Computed values

HSE06 on r2SCAN+rVV10 geometries run on a 6-layer stack of MoS2 in AbA BcB AbA BcB CaC BcB stacking, sites lettered from the bottom, anions in capitals (remark: not checked against measurements) finished: vacuum-aligned VBM at Γ (upper-side vacuum) = -5.740 eV, wavefunction weight on layer 1 from the bottom at the valence band edge E_v = 1 %, wavefunction weight on layer 2 from the bottom at the valence band edge E_v = 8 %, wavefunction weight on layer 3 from the bottom at the valence band edge E_v = 19 %, wavefunction weight on layer 4 from the bottom at the valence band edge E_v = 33 %, wavefunction weight on layer 5 from the bottom at the valence band edge E_v = 31 %
LAK on r2SCAN geometries run on a-InGaZnO (In:Ga:Zn = 2:1:2), In atom (bonded to 4 O; 3.82 Å from the defect) at an O vacancy (charge +2; the missing O was bonded to 1 In, 1 Ga and 1 Zn; nearest metals Zn at 2.7 Å, Zn at 2.7 Å, Ga at 2.8 Å, In at 3.1 Å and Ga at 3.6 Å) (remark: such values missed their lab check, which had only other elements; a learned potential made the glass; includes a lasting rearrangement of the glass; the sign means little, as η is near 1) finished: ¹¹⁵In NMR quadrupolar coupling parameter C_Q = 167 MHz
HSE06 on r2SCAN geometries run on amorphous indium-gallium oxide (1:5 In:Ga), O atom (bonded to 1 In and 1 Ga; to 1 In and 2 Ga without the defect; 2.45 Å from the defect) at an O vacancy with two H 4.2 and 7.2 Å away (charge +2; as one H on metal and a hydroxyl; the missing O was bonded to 3 Ga; the metals nearest to the vacant site are Ga at 1.9 Å, Ga at 2.2 Å, Ga at 2.3 Å, Ga at 3.0 Å and Ga at 3.0 Å) (remark: such values missed their lab check; a learned potential made the glass) finished: ¹⁷O C_Q = 5.75 MHz
TASK run on H-decorated O vacancy near the interface of Al2O3 with 4H-SiC(0001), 0.8 Å into a-Al2O3 from interface 1, Al2O3/4H-SiC(0001) (Si face) (remark: one site in one model; a metastable level in HSE06; the passivant doesn't stay bonded at the defect; the same calculation in HSE06 missed its lab check) finished: trap energy E_T − E_V for the +3/+2 transition, with E_V of 4H-SiC = 0.50 eV